Crystal  Symmetry  Case  Functional  Remark  Result
beta-gallia  -  complex formed by carbon replacing oxygen and fluorine replacing oxygen (C(O)–F(O)), charge 0, spin 1/2, on the O site with 3 Ga at a mean 1.91 Å and the O site with 3 Ga at a mean 1.87 Å, about C1 symmetry, nucleus: O with 3 Ga at 1.87 to 1.93 Å, 3.04 Å from the atom with the most spin  r²SCAN on HSE06 geometries  this charge is never the stable one; in a test radical the isotropic part was over 25% off the all-electron value  isotropic ¹⁷O hyperfine coupling a -6.27 MHz; axial ¹⁷O hyperfine coupling b (A∥ = a + 2b) -2.43 MHz
melt-quenched amorphous InGaZnO4 (quench rate 3 K/ps)  -  O atom (bonded to 1 In, 2 Ga and 1 Zn; 3.39 Å from the defect) at interstitial H (charge -1; as H on metal; nearest metals Ga at 1.7 Å, Zn at 1.9 Å, Ga at 2.4 Å, Ga at 2.6 Å and Ga at 3.2 Å)  DFT-r2SCAN  not checked against measurements; a learned potential made the glass; usually not the lowest form at this charge; without the cell's charged background, about 0.2 eV higher per unit of positive charge; with the core hole its sign may differ  initial-state O 1s binding-energy shift (relative to its element's mean in the defect-free film) -0.18 eV; initial-state O 1s binding-energy shift (relative to the same atom without the defect) -0.29 eV
dissociative ionization of gaseous HfOF2 into HfOF + F⁺ + 2 e⁻ by electron impact  -  -  PBE0-D3(BJ)//ωB97X-D3(BJ)  not checked against measurements  thermochemical threshold energy at 0 K 23.58 eV
unsupported (100) nanosheet comprising 6 cationic layers of m-HfO2 (P21/c)  -  1 H2O(ads) per side per cell, cell area 27 Å²  HSE06 on r²SCAN+rVV10 geometries  not checked against measurements; sensitive to the arrangement of H  magnitude of the difference between its faces' vacuum levels 0.00 eV; change in ionisation energy from the bare film (from the bulk band edge, mean of both faces) -0.98 eV
clean W(110)  -  Mo(CO)6 adsorbed on a full inhibitor layer of acetylacetone (enol) (bound by Hacac → C5H7O2* + ½ H2; 2.7 per nm²), lateral cell area: 1.48 nm²  r²SCAN+rVV10  -  shortest distance from the molecule's O to an inhibitor's H 2.67 Å; height of the precursor's Mo above the undisturbed layer's top heavy atom 3.6 Å; net Bader charge of the adsorbed molecule -0.02 e
cleavage of fluorine from surface-bound MoF6, with MoF5 and F both staying adsorbed, on tetragonal MoSi2(112) terminated by silicon  -  -  rev-vdW-DF2  the saddle is mainly another motion than the bond's breaking  Mo-F distance in the transition state (breaking bond) 3.31 Å; magnitude of the transition state's imaginary frequency (rigid slab) 39 cm-1; net Bader charge on the adsorbate in the transition state -1.64 e; zero-point correction to the forward barrier -0.01 eV
(010)-oriented YF3 surface  -  reaction Y* + 3 F* + PMe3(g) → Y vacancy + YF3(PMe3)(g) at a top Y atom (originally bonded to 8 F), lateral cell area of 1.66 nm²  rev-vdW-DF2//r²SCAN+rVV10  not checked against measurements  overall reaction energy per atom removed 4.43 eV
the gas-phase dissociative ionization e⁻ + CF3CH2CF3 → CF3CH2CF2 + F⁺ + 2 e⁻  -  parent molecule: 1,1,1,3,3,3-hexafluoropropane  r²SCAN-D4//ωB97X-D3(BJ)  -  thermochemical threshold energy at 0 K 22.74 eV
ZrO2:Gd (Pca2₁, 12.5% cation-site substitution, 3.12% of O sites vacant for charge balance)  -  zero pressure, one Zr28Gd4O62 SQS  DFT-r2SCAN  not checked against measurements; a more distorted form of the stress-free polar phase is lower  mean optical permittivity 4.86
amorphous In-Ga-Zn oxide (In:Ga:Zn = 2:1:1)  -  O atom (bonded to 3 In and 1 Zn; to 2 In and 1 Zn without the defect; 2.52 Å from the defect) at an O vacancy holding one H (charge -1; as H on metal; the missing O was bonded to 3 In and 1 Zn; nearest metals In at 2.0 Å, In at 2.1 Å, Zn at 2.3 Å, In at 2.5 Å and Zn at 3.3 Å)  LAK on r²SCAN geometries  such values missed their lab check; a learned potential made the glass; it may ionize in a larger cell; metals trap two of the electrons, and in HSE06 such forms are almost never as stable as charge +1; includes a lasting rearrangement of the glass  quadrupole coupling C_Q of ¹⁷O -2.00 MHz
Ge atom inserted into amorphous Ta2N  -  largest-void insertion with ionic relaxation, mean of the per-site values  PBEsol on r²SCAN geometries  the same calculation in r2SCAN missed its lab check; a learned potential made the glass; the glass settled further at some sites; other atoms move most in some hops; single hops understate the barrier to diffusion  barrier of the easiest single hop 2.36 eV; solution energy at the easiest hop's saddle (against bulk Ge) 1.70 eV
alpha-trisilicon tetranitride  P31c, no. 159  arsenic replacing silicon (As(Si)), 6c Wyckoff site, 4 N neighbors, mean distance 1.74 Å  r²SCAN with HSE06 band edges  such peaks were too low in GaN; this method missed its lab check on levels  emission peak if radiative (electron capture at charge 0) 1.11 eV
splitting of surface-bound Zn(C2H5)(acac) into Zn(C2H5)* and acac* at Cu(111)  -  acac: acetylacetonate  harmonic transition-state theory on optB88-vdW//rev-vdW-DF2  the same calculation in rev-vdW-DF2 missed its lab check on barriers  log10 of the forward rate constant in s⁻¹ (200 °C) 10.0; log10 of the forward rate constant in s⁻¹ (300 °C) 10.5; log10 of the forward rate constant in s⁻¹ (400 °C) 10.9; log10 of the backward rate constant in s⁻¹ (300 °C, per site at unit coverages) 12.5; log10 of the reaction probability per collision from the gas (300 °C) 0.0
reaction Ru(dmbd)(CO)3* → Ru(CO)3* + dmbd* on Ru(0001) precovered with 7.5 H per nm²  -  1.59 nm² cell, dmbd: 2,3-dimethylbutadiene  r²SCAN+rVV10//rev-vdW-DF2  the same calculation in rev-vdW-DF2 missed its lab check on clean surfaces' barriers; the clean surface's value is doubtful; DFT didn't follow the whole path  energy of the transition state less that on the clean surface, both relative to the gas 0.38 eV
CuAl  C2/m  Si on Cu's site, the 4i Cu site whose nearest neighbor is Al at 2.38 Å, cell with β = 125°  RPBE + defect scattering theory  not checked against measurements  residual resistivity in the dilute limit (averaged over directions) 7.76 μΩ cm per at.%
SiFCH3(a) → SiCH3(a) + F(a) on the Si-terminated (10-12) face of TaSi2  -  -  harmonic transition-state theory on r²SCAN+rVV10//rev-vdW-DF2  the same calculation in rev-vdW-DF2 missed its lab check on barriers; the surface itself rearranges  log10 of the forward rate constant in s⁻¹ (200 °C) 9.5; log10 of the forward rate constant in s⁻¹ (300 °C) 10.0; log10 of the forward rate constant in s⁻¹ (400 °C) 10.4; log10 of the backward rate constant in s⁻¹ (300 °C, per site at unit coverages) 7.1
4H-SiC  P63mc  O on C's site, 4H polytype, hexagonal (h) C site, neutral, O relaxed off the site, averaged over directions  PBEsol (partly with r²SCAN force constants) + T-matrix and Boltzmann transport  the same calculation in r2SCAN missed its lab check; from a small supercell, whose images affect the defect strongly  lattice thermal conductivity at 300 K (1e17 defects/cm³) 423 W/(m K); lattice thermal conductivity at 300 K (1e18 defects/cm³) 402 W/(m K); lattice thermal conductivity at 300 K (1e19 defects/cm³) 309 W/(m K); lattice thermal conductivity at 300 K (1e20 defects/cm³) 158 W/(m K)
Si2ON2  Cmc21  Gd on Si's site  DFT-HSE06  not checked against measurements  highest stable charge 3 e; lowest stable charge -1 e
vacant O site near the interface of the HfO2/SiO2 stack on the (001) face of Si  -  2.6 Å into the amorphous SiO2 from interface 1, the upper (001) face of Si against SiO2, total charge 0, reaction: among the atoms of Si-Si + HF, a step that breaks F-H and forms Hf-O, O-Hf, Si-H and Si-F  DFT-HSE06  one path at one site in one model; a more direct path may be much lower; not checked against measurements  energy of the transition state relative to the neutral site alone and HF in the gas 1.26 eV
a Ga dangling bond (backed by two As and one O) near the interface of Al2O3 on cation-terminated In0.5Ga0.5As(001)  -  0.5 Å into the In0.5Ga0.5As from interface 2, the lower cation-terminated (001) face of In0.5Ga0.5As against Al2O3, total charge +1, reaction: Ga-H → bare Ga + H in a nearby bond  DFT-HSE06  one path at one site in one model; the bonds that change differ from those named; an end point may not be fully relaxed; the products have a lower arrangement; not checked against measurements  energy of the final state relative to the neutral passivated site alone and a hole at the valence edge of In0.5Ga0.5As 0.83 eV
gas-phase dissociation MgCl(OtBu)⁻ → Mg(OtBu)⁻ + Cl  -  -  ωB97M-V//ωB97X-D3(BJ)  not checked against measurements  dissociation energy at 0 K 4.21 eV
a-HfO2/ML-WSe2  -  O atom (bonded to 1 H at 0.96 Å and 2 Hf at 2.15 to 2.18 Å; 1.5 Å into the amorphous HfO2 from the interface) in a stack  HSE06 ΔSCF on HSE06+D3(BJ) geometries  atoms' shifts narrowly missed their lab check; one small model of the interface  core-level O 1s binding-energy shift (relative to the mean line inside the amorphous HfO2) 1.51 eV
non-crystalline In–Ga–Zn oxide with [In]:[Ga]:[Zn] = 5:1:6  -  O vacancy holding one H (charge 0; as H on metal; the missing O was bonded to 2 In and 2 Zn; nearest metals In at 2.0 Å, Zn at 2.0 Å, In at 2.2 Å, Zn at 2.7 Å and Ga at 3.6 Å)  DFT-r2SCAN  not checked against measurements; a learned potential made the glass; this form is never the stable one in HSE06  standard deviation of the whole ESR pattern from In, Ga and H hyperfine splittings 478.1 mT; standard deviation of the whole ESR pattern from In, Ga and H hyperfine splittings (without the nucleus that adds most) 14.3 mT; participation ratio of the spin (as a share of a cell of about 160 atoms) 0.031
two-atom system of uncharged Ru and Hg in free space  -  lowest-energy electronic solution found, vs. two non-interacting atoms  scalar-relativistic ωB97M-V  not checked against measurements  interaction energy (1.5 Å apart) 33.82 eV; interaction energy (1.6 Å apart) 22.52 eV; interaction energy (1.8 Å apart) 9.655 eV; interaction energy (2 Å apart) 3.638 eV; interaction energy (2.2 Å apart) 1.112 eV; interaction energy (2.4 Å apart) 0.187 eV
niobium disilicide  P6_222, no. 180  glide by [0001] on the (01-10) slip plane, glide plane in the 0.66 Å interlayer gap  DFT-r2SCAN  -  slip vector length 6.583 Å
bare TiN(100) surface  -  reaction [C4H7O]* + Ru(chd)(CO)3 → [C4H7O]Ru(chd)(CO)2* + CO (Ru(chd)(CO)3 = tricarbonyl(1,3-cyclohexadiene)ruthenium) at a full inhibitor layer of butanal (bound by butanal → C4H7O* + ½ H2; 5.6 per nm²), 1.78 nm² periodic slab, gas held at 10 Pa  transition-state theory on optB88-vdW//r²SCAN+rVV10  not checked against measurements; from a constrained structure, not a true saddle; with estimated vibrations  log10 of the reaction probability per collision (250 °C) -46.1
SiHN(C(CH3)(NCH(CH3)2))(CH(CH3)2)/NiSi(111) (Ni/Si-terminated)  -  -  r²SCAN+rVV10//rev-vdW-DF2  the same calculation in rev-vdW-DF2 missed its lab check; the surface itself rearranges  formation energy (against CH4(g), NH3(g), SiH4(g) and H2(g)) 4.90 eV
adsorbed C2H2 on alpha-quartz SiO2(0001), 9.7 geminal SiOH/nm²  -  molecular adsorbate, areal density 0.70 nm⁻²  RPBE-D3//r²SCAN+rVV10  the same calculation in r2SCAN+rVV10 missed its lab check  adsorption energy (negative if bound) -0.21 eV
Ir(111) with 3.9 Cl per nm² on its terrace  -  etch step *IrCl3 + *Cl → IrCl4(g) (the Ir is an adatom, and takes Cl from the terrace), 1.02 nm² cell  r²SCAN+rVV10  -  Ir-Cl distance at the transition state (a bond that the reaction forms) 2.74 Å; Ir-Cl distance at the transition state (a bond that the reaction breaks) 4.34 Å; lower bound on the transition state's imaginary frequency 106 cm-1
H-passivated Si(110) slab, one H per top Si atom, with 4.8 HCl per square nanometre adsorbed on it  -  removal of one surface atom as SiCl2(g), lateral cell area of 1.25 nm²  HSE06//r²SCAN+rVV10  not checked against measurements; a rebuilt layer, which a real surface needn't reach; an upper bound  removal energy (at the easiest site found, with any ligands taken from the surface) 1.33 eV
the gas-phase dissociation Fe(C6H6) → Fe + C6H6  -  -  CCSD(T)//ωB97X-D3(BJ)  not checked against measurements; some of this molecule's thresholds have a large triples correction  bond dissociation energy at 0 K 0.82 eV
an extra In atom in hydrogenated amorphous silicon carbonitride (SiCN:H) with 39% H  -  charge +1, mean over cells  DFT-r2SCAN  the glass is a bond-switching model  Bader charge of In (at the transition state of migration) 0.81 e; net spin moment (at the transition state of migration) 0 μB; distance from In to its nearest atom (at the transition state of migration) 2.29 Å; strain energy of the glass (at the transition state of migration) 0.29 eV